DFT results

FePS₃ (C2/m, #12), Cl_S defect (site 1 of 2), Cl doping level: 16.7% / rev-vdW-DF2 / net spin moment of the cell: 7 μB / largest spin moment on one atom: 3.055 μB
chalcopyrite AgInS₂, Hg_Ag defect, 1-in-8 replacement / SevenNet-0 (machine-learned potential) / substitution energy: 0.15 eV
Sb2SeTe2 (R3m), sheet, 2 layers / vdW-DF-cx (remark: doubtful) / ionization potential: 5.37 eV
Sc2YAl2N5 (R-3m), C substituting for N (next to 3 Al and 3 Sc), 20% C / LDA / computed gap between filled and empty levels: 0.000 eV
(100)-oriented GaAl₂NAs₂ surface (Imm2, #44), film thickness 5.7 Å / LDA / electron affinity: 4.69 eV
TiSnSe2Te2 (Pm), sheet, 2 layers / r2SCAN+rVV10 / density of states within about 0.2 eV of the Fermi level: 0.199 states/eV per atom
(0001)-oriented hcp Fe surface, film thickness 3.8 Å / GGA-PBE (remark: doubtful) / surface energy: 2.75 J/m² [observed: Fe (δ, Im-3m): mean surface energy = 2.22 J/m² (high temperature, near melting point)]
RuNi (P4/mmm) / SevenNet-l3i5 (machine-learned potential) / volume: 12.3 Å³ per atom
SnGeSb₂ (P3̄m1, #164) / GGA-PBE (remark: doubtful: the cell and its end members may not have kept one structure) / energy of mixing from GeSb and SnSb in the P63/mmc structure: 5.788 meV/atom
Hf3ZrN4 (C2/m), (010) surface, 8.0 Å film / GGA-PBEsol / work function: 3.57 eV
GaAlSb2 (Cm) / PET-OMat-S (machine-learned potential) / volume: 24.0 Å³ per atom
InGaTe₂ (P6₃mc, #186), 2D slab, 3-layer slab / PBEsol+D4 (remark: doubtful) / ionization potential: 4.70 eV
RuNiSi (Pm, #6) / GGA-PBEsol / density of states within about 0.4 eV of the Fermi level: 0.709 states/eV per atom
Ga₃Al₃As₅Sb (P3m1, #156), P_As defect (site 3 of 5), 1-in-15 replacement / GGA-PBE / lattice constant a: 4.096 Å / lattice constant c: 20.28 Å / mean distance from the doped site to its 4 nearest neighbours: 2.427 Å / change in volume per atom: -0.708 %
delta-TiCu (P4/mmm, #123), neutral Vac_Cu defect, supercell of 32 atoms / r²SCAN / mean outward shift of the defect site's first shell of neighbours: -0.007 Å / largest shift of a host atom: 0.133 Å
Bi₂InSbTe₆, neutral Vac_Te defect (site 6 of 6) in a sheet, supercell of 20 atoms / GGA-PBE / height between the outermost atoms: 7.480 Å / mean outward shift of the defect site's first shell of neighbours: -0.036 Å / largest shift of a host atom: 0.176 Å